- dissociation step HCp(ad) → Cp(ad) + H(ad) on the Al/Ir termination of IrAl(110): r2SCAN+rVV10//rev-vdW-DF2 (remark: not checked against measurements) surface reaction energy ΔE, each adsorbate in its own cell 0.25 eV
- hydroxylated m-ZrO2(-111) with 4.5 bridging OH/nm², reaction [C4H9S]* + HfCl4 → Cl* + [C4H9S]HfCl3 at a full inhibitor layer of butanethiol (bound by BuSH + OH* → C4H9S* + H2O; 3.0 per nm²), lateral cell area: 1.33 nm²: optB88-vdW//r2SCAN+rVV10 (remark: not checked against measurements) E(separated products) − E(separated reactants) 0.99 eV